In3AlP4 in P-4m2 by DFT (PBEsol) → D_calc 4.279 g/cc, mean nearest-neighbour distance 2.482 Å, cell parameter a 4.083 Å, unit-cell edge length c 11.53 Å, mean distance between the indium site and the 4 closest atoms 2.534 Å
BiFePb2O6 in No. 123 by PET-OMat-S (machine-learned potential) (remark: without LO-TO splitting) → maximum zone-center phonon frequency (no LO-TO splitting) 670 cm^-1
ordered Co2Si0.25Ge0.75 in No. 187, pressurized to 2.5 GPa by DFT (PBEsol) → N(E) within ~0.4 eV of E_F 1.220 states/eV per atom
ordered W0.5Mo0.5Se2 in No. 51, ε_biax = -0.5% in the (001) plane by GFN1-xTB (tight binding) → strain energy per atom 0.349 meV/atom, mean in-plane stress (negative in compression) -0.597 GPa
delta′-NbN in P63/mmc by DFT (PBE) → lowest zone-center optical phonon frequency (negative if imaginary) 172.8 cm^-1
GeSiO4 in I-4 by AM05 → calculated E_g (direct) 4.707 eV
NbSi in No. 65 by PET-OMAD-S (machine-learned potential) → bulk modulus B_0 171 GPa
FeCo in No. 65 by r2SCAN meta-GGA (remark: doubtful: it includes the strain energy of another functional's geometry) → formation energy -0.12 eV per atom
AlB5N3As3 in No. 5 by GFN1-xTB (tight binding) → lowest zone-center optical phonon frequency (negative if imaginary) -120.8 cm^-1
Al2MgSiO6 in No. 164 by PBE+D3(BJ) → hole effective mass m_h* harmonically averaged over directions 1.260 m0
Zn2MgO3 in No. 20 by DFT (PBE) → formation energy -1.84 eV per atom
In2Ag2Au in No. 41 by DFT (PBEsol) → N(E) within ~0.2 eV of E_F 0.378 states/eV per atom